{"formula": "NH2/NH-terminated β-Si3N4(0001) with 6.0 NH2 nm⁻² and 6.0 NH nm⁻²", "case": "C atom (in a molecule with no bond to the surface; bonded to 2 H, N and C) of intact adsorbed (3-aminopropyl)triethoxysilane, areal coverage of 0.67 per square nanometer", "xc": "r2SCAN on r2SCAN+rVV10 geometries", "Bader atomic charge q(C) in the electronic ground state [e]": 0.41, "atoms-in-molecules (AIM) charge on C with the core vacancy present and its charge counted [e]": -0.72, "gain in QTAIM electron population of the adsorbate due to the core hole (exaggerates the charge transfer)": 0.08}
{"formula": "diamond cubic Si", "case": "Zn(Si)-Ni(i) associate, charge 0, spin 1, about C3v symmetry, nucleus: Si with 4 Si at 2.34 to 2.37 Å and 1 Ni at 2.59 Å, 2.59 Å from the atom with the most spin, mean of 3 alike", "xc": "HSE", "remark": "the ground state is unsure; the isotropic part lacks core polarization", "²⁹Si HFC Axx (principal value of smallest magnitude) [MHz]": 3.21, "middle principal silicon-29 HFC value by magnitude [MHz]": 3.31, "²⁹Si principal hyperfine coupling constant of largest magnitude [MHz]": 5.84}
{"formula": "a regular Hf-O bond near the interface of monoclinic HfO2(001) on amorphous SiO2", "case": "0.1 Å into the monoclinic HfO2 from interface 2, total charge 0, reaction: among the atoms of Hf-O + H2, a step that breaks Si-O and H-H and forms Si-H, Si-O and O-H", "xc": "r²SCAN", "remark": "one path at one site in one model; a more direct path may be much lower; only H's modes are counted; not checked against measurements", "zero-point energy contribution to the forward reaction barrier for hydrogen (¹H) [eV]": 0.121, "zero-point energy contribution to the forward reaction barrier for deuterium [eV]": 0.086, "zero-point contribution to the barrier of the back reaction with hydrogen [eV]": -0.109, "ΔZPE of the reverse barrier with deuterium [eV]": -0.077, "ZPE(final state) − ZPE(initial state), H isotope [eV]": 0.231, "ΔE_ZPE (reaction, D) [eV]": 0.163}
{"formula": "surface reaction RhCl(CO)2(ads) → Rh(CO)2(ads) + Cl(ads) on Al/Rh-terminated RhAl(110) initially covered with CH3CH(CH2)CH3 at 3.0 per nm²", "case": "slab area 1.01 × 10⁻¹⁴ cm² per cell", "xc": "rev-vdW-DF2", "remark": "this method missed its lab check on clean surfaces' barriers; the clean surface's value is doubtful", "difference in gas-referenced transition-state energy between the covered and clean surfaces (covered − clean) [eV]": 0.15}
{"formula": "initially bare Cu2O(111), after replacing 7.3 O per nm² by 2 Cl each", "case": "reaction O(surface) + Cl2(g) → 2 Cl(surface) + 1/2 O2(g), 1.24 nm² cell", "xc": "HSE06//r2SCAN+rVV10", "remark": "not checked against measurements; a rebuilt layer, which a real surface needn't reach", "integral reaction energy at this coverage, averaged from zero coverage [eV]": -1.36}
{"formula": "gas-phase oxidative-addition pathway from Ru(C6H6) + HBr to RuH(C6H6)Br", "xc": "PBE0-D3(BJ)//ωB97X-D3(BJ) (ωB97X-V for some structures)", "remark": "the same calculation in ωB97M-V missed its lab check on activation energies; spin-contaminated", "activation enthalpy at 298 K relative to the separated reactants on the singlet surface [kJ/mol]": -20.6}
{"formula": "h-BN", "case": "H(i) center, M_tot = 0 μ_B at q = +1, M_tot = 1 μ_B at q = 0", "xc": "r²SCAN", "remark": "one charge is never the lowest (negative U); such values missed their lab check", "E_rel (q = +1, from the q = 0 geometry) [eV]": 2.79, "HR factor, q = +1, starting at the q = 0 geometry": 15, "effective harmonic phonon energy of the q = +1 potential energy curve in the +1/0 configuration coordinate diagram [meV]": 188, "E_rel (q = 0, from the q = +1 geometry) [eV]": 1.35, "HR factor, q = 0, starting at the q = +1 geometry": 18, "effective harmonic phonon energy of the q = 0 potential energy curve in the +1/0 configuration coordinate diagram [meV]": 69}
{"formula": "Al on Ga's site with added H near the interface of amorphous SiO2 on β-Ga2O3(-201)", "case": "2.5 Å into β-Ga2O3 from interface 1", "xc": "TASK", "remark": "one site in one model; a metastable level in HSE06; involves a charge at which the stack's own anions bond to each other; its depth differs with its charge; the same calculation in HSE06 missed its lab check", "(+3/+2) charge transition level above the VBM of β-Ga2O3 [eV]": 0.11}
{"formula": "monoclinic GaInO4Zn", "sg": "P2/m", "case": "N(O)-Sn(Ga) associate, no cation disorder, O site with first shell of 2 Ga + 2 Zn at mean distance 2.03 Å, net spin moment 1 μB in charge state +3 and 0 μB in charge state +2", "xc": "DD-r2SCAN", "remark": "one charge is never the lowest (negative U); the pair isn't bound at some charges", "generalized coordinate change ΔQ, charge states +3/+2 [amu^½ Å]": 3.33, "ΔR_max between charge states +3 and +2 [Å]": 0.26}
{"formula": "adsorbed CH2OH on Ru(0001) bearing 1.3 preadsorbed 2,3-dimethylbutadiene (dmbd) molecules per nm²", "case": "1.59 nm² cell, dmbd: 2,3-dimethylbutadiene", "xc": "optB88-vdW//rev-vdW-DF2", "remark": "the same calculation in rev-vdW-DF2 missed its lab check on clean surfaces", "formation energy relative to CH4(g), H2O(g) and H2(g) [eV]": 0.88}
{"formula": "first-order saddle point in the aqueous H3O⁺ acid hydrolysis of the Al-N bond of the AlCl2(H2O)-NH2 cluster modelling AlN", "case": "3 further explicit waters, etchant at 1 mol/L, hydrolysis; at this point: Al-N breaks and H transfer", "xc": "ωB97M-V/SMD//B3LYP-D4", "Al–N(leaving group) Wiberg bond index": 0.11, "q_IAO(central Al) [e]": 1.22, "intrinsic atomic orbital (IAO) charge of the departing nitrogen [e]": -0.84}
{"formula": "bare Mo(110)", "case": "N atom (bonded to C and Ta, and to Mo of the surface) of intact adsorbed Ta(NtBu)(NEt2)3, coverage 0.65 per nm²", "xc": "r2SCAN+rVV10", "N–C bond length [Å]": 1.49, "N–Ta bond length [Å]": 2.02, "N–Mo(surf) bond length [Å]": 2.06, "height above the topmost non-hydrogen atom of the adsorbate-free surface [Å]": 2.3}
{"formula": "H_i defect in amorphous Sn-Zn oxide, cation ratio Sn:Zn = 1:1", "case": "model 5 (155 atoms/cell)", "xc": "r²SCAN", "remark": "a learned potential made the glass; the activation energy is too high, to judge by measurements on In-Ga-Zn oxides", "minimax barrier for long-range diffusion starting at the lowest-energy site, charge state +1 [eV]": 1.15}
{"formula": "Mn_3 cluster adsorbed on Ti(0001)", "case": "most favorable adsorption geometry found, cluster unreacted with the surface", "xc": "r2SCAN+rVV10", "remark": "this method missed its lab check; rests on an intact structure that is metastable against reacting with the surface; the slab's magnetism may be an artefact; its magnetic state differs between methods", "average adatom–adatom binding energy per atom of the cluster, isolated-adatom reference (positive = attractive) [eV]": 0.13, "ΔE for detaching one adatom to infinite separation on the surface [eV]": 0.24, "per-atom atomisation energy of the adsorbed cluster into gas-phase atoms, leaving the clean slab [eV]": 3.21}
{"formula": "atomic H adsorbed on Ni/Si-terminated NiSi(111) precovered with 1.9 dmap per nm²", "case": "1.54 nm² cell, dmap: 1-dimethylamino-2-propoxide", "xc": "rev-vdW-DF2", "remark": "this method missed its lab check on clean surfaces; the layer rearranges into a lower form than its reference", "formation energy w.r.t. H2 gas [eV]": -0.61}
{"formula": "amorphous InGaO_x (In/Ga = 1/5)", "case": "O atom (of a hydroxyl; neighbours Ga at 1.87 Å (which has 5 O), In at 2.19 Å (6 O); H at 1.040 Å; 1.04 Å from the defect) at interstitial H (charge +1; as a hydroxyl; nearest metals Ga at 2.3 Å, Ga at 2.5 Å, In at 2.5 Å, Ga at 2.6 Å and Ga at 3.0 Å)", "xc": "LAK on r2SCAN geometries", "remark": "such values missed their lab check; a learned potential made the glass; the sign means little, as η is near 1", "NQCC C_Q for ¹⁷O [MHz]": -3.28, "EFG asymmetry parameter η": 0.84}